First-principles data

Calculations on aluminum incorporated on the tin sublattice (AlSn) in rutile SnO2 (P42/mnm, No. 136) (charge +1, spin 1, about C1 symmetry, nucleus: Sn with 6 O at 2.06 to 2.09 Å, 3.68 Å from the atom with the most spin) with DD-PBE0 on HSE06 geometries (remark: the isotropic part lacks core polarization) yield an isotropic ¹¹⁹Sn hyperfine coupling constant A_iso of 14.6 MHz and an anisotropic ¹¹⁹Sn hyperfine coupling constant b (A∥ = a + 2b) of -0.27 MHz.

Calculations on Sn on Si's site next to a vacancy of Si in diamond cubic Si (Fd-3m) (charge -1, spin 1/2, about C2h symmetry, nucleus: Sn with 6 Si at 2.81 to 2.84 Å, part of the defect, 2.84 Å from the atom with the most spin) with DD-PBE0 on HSE06 geometries (remark: sensitive to the k-mesh; rough, as it's sensitive to the k-mesh; the isotropic part lacks core polarization) yield an isotropic ¹¹⁹Sn hyperfine coupling constant A_iso of 240 MHz and an anisotropic ¹¹⁹Sn hyperfine coupling constant b (A∥ = a + 2b) of -17.7 MHz.

Calculations on Sn on Ga's site next to interstitial O in InGaZnO4 (P2/m) (Ga and Zn ordered in rows, charge 0, spin 1/2, about C1 symmetry, nucleus: Sn with 6 O at 2.00 to 2.21 Å, part of the defect, 3.9 Å from the atom with the most spin) with DD-PBE0 on HSE06 geometries (remark: this charge is never the stable one; the isotropic part lacks core polarization) yield an isotropic ¹¹⁹Sn hyperfine coupling constant A_iso of 124 MHz and an anisotropic ¹¹⁹Sn hyperfine coupling constant b (A∥ = a + 2b) of -4.54 MHz.